First-principles data

DFT-PBEsol gives CdHgSeTe in Pm, no. 6 (-0.8% [001] uniaxial strain) a lowest Γ-point phonon frequency excluding acoustic modes (imaginary reported as negative) of 20.22 cm^-1.
DFT-PBEsol predicts that AlGaSSe$_{2}$ in Cc, no. 9 has a K$_{0}$ of 27 GPa.